First-principles data

[r2SCAN] hexagonal Sc3GeN2 [P6_3/mmc, no. 194], under 1.5 GPa: volume = 13.9 Å³ per atom